DFT results

We ran r2SCAN+rVV10 on a neutral interstitial Li atom (Li_i) in Pb3Zr2TiO9 (space group P3m1) (30-atom supercell) and found that its calculated width of the largest electronic gap close to E_F is 2.874 eV and its calculated HOMO-LUMO energy gap ΔE_HL is 0.000 eV.